1. Li2 Si1 Zn1 (P63/mmc): LDA theoretical band gap E_g 0.00 eV
2. In2Ga2N3As (R3m), (11-20) surface, 8.9 Å film: PBEsol CBM depth below vacuum 4.62 eV
3. Ag4 Co1 Ni5 Rh2 (P1): HSE06 density of electronic states g(E) within roughly 0.4 eV on either side of the Fermi level 0.311 states/eV per atom, spin polarization near the Fermi level -17.60 %, largest local spin magnetic moment μ_spin 2.184 μ_B
4. Ni1 Rh1 Sb2 Sr1 (P4/nmm): HLE17 density of electronic states g(E) within roughly 0.2 eV on either side of the Fermi level 0.678 states/eV per atom
5. Al2 O9 Sr3 Ti1 (P-3m1): PBEsol ΔH_f -2.94 eV atom⁻¹
6. Al2 Cu3 Ti1(10-10) surface (P63/mmc), 10.6 Å thin film: SG4 E_vac − E_F 4.33 eV
7. Cs1 Cu1 Se3 Zr1 (Cmcm), Br_{Se} (6-fold site), 1 of 18 replaced: r2SCAN+rVV10 net spin magnetization integrated over the cell 1 μ_B, largest local spin magnetic moment μ_spin 0.344 μ_B
8. δ-Pd2Al3, Ge_{Al} (11-fold site), 1 of 27 replaced: PBEsol density of electronic states g(E) within roughly 0.4 eV on either side of the Fermi level 0.240 states/eV per atom
9. As2 Ga4 In1 Sb3(11-20) surface (R3m), 8.5 Å thin film: r²SCAN CBM depth below vacuum 3.87 eV
10. Nb4 S2 Se2 Ta1 (C2/m), P_{S}, 1 of 6 replaced: HSE06 ΔE_sub -0.04 eV
11. uranyl metaborate (UB2O6) (C2/c), freestanding sheet, 2 layers thick: HSE06+D3(BJ) theoretical direct gap E_g,dir 4.867 eV, hole eff. mass (directional harmonic avg.) 5.761 mₑ
12. chalcopyrite silver indium ditelluride: LDA (remark: doubtful: it includes the strain energy of another functional's geometry) ΔH_f -0.19 eV atom⁻¹ [expt.: formation enthalpy -123 kJ/mol]
13. Co5 Fe3(11-20) surface (P3m1), 3.7 Å thin film: PBEsol E_vac − E_F 4.29 eV
14. Ir1 La2 Pd1(010) surface (P21/m), 8.7 Å thin film: r²SCAN density of electronic states g(E) within roughly 0.2 eV on either side of the Fermi level 0.676 states/eV per atom
15. LaYInGa (F-43m): optB88-vdW density of electronic states g(E) within roughly 0.2 eV on either side of the Fermi level 0.534 states/eV per atom, average v_F 4.094 10⁵ m/s
16. Cd6 Se1 Te5 (P3m1), neutral Se_{Te} (site 1 of 5), 36-atom simulation cell: r²SCAN average displacement of first-nearest-neighbor atoms away from the defect site -0.137 Å, largest atomic shift in the host crystal 0.150 Å
17. Ta2O5 (Cmmm), F substituting for O (site 2 of 3), 5% F: PBEsol (remark: doubtful) net spin magnetization integrated over the cell 0.173 μ_B, largest local spin magnetic moment μ_spin 0.027 μ_B
18. Ge1 Mn2 Se4(101) surface (I-42m), 15.2 Å thin film: r²SCAN (remark: not the ground state) mean nearest-neighbour distance 2.404 Å, separation of the film's two opposite outermost atomic planes 14.39 Å, minimum interatomic distance 2.306 Å
19. C1 Hf3 Si1 (Cmcm), neutral V_{Si}, 30-atom supercell, elemental reference states: HSE06 (remark: doubtful: it includes the strain energy of another functional's geometry) energy of formation 3.34 eV
20. Ga1 Hf2 N1(10-10) surface (P63/mmc), 11.0 Å thin film: PBEsol theoretical band gap E_g 0.00 eV
21. Ca1 Ga4 (I4/mmm): PBEsol ΔH_f -0.40 eV atom⁻¹
22. Al4 Ga1 In3 N8 (P3m1), neutral V_{N} (site 4 of 8), 48-atom simulation cell: PBEsol net spin magnetization integrated over the cell 0.994 μ_B, largest local spin magnetic moment μ_spin 0.058 μ_B
23. Hf2Nb4CN5 (P3m1), neutral N vacancy (site 1 of 5), 48-atom cell: r2SCAN+SOC density of electronic states g(E) within roughly 0.4 eV on either side of the Fermi level 0.315 states/eV per atom
24. PbSn5SeS5 (P1): PET-MAD-S 1.6 (machine-learned potential) (remark: doubtful: the cell and its end members may not have kept one structure) formation energy referenced to the C2/m phases of PbSn5Se6 and PbSn5S6 -10.75 meV per atom